Compound & Space group & System & Theory & Ionization potential [eV] \\
\hline
CaLaAgSe$_{2}$S & Pnma & (101) slab & DFT-r2SCAN & 5.27 \\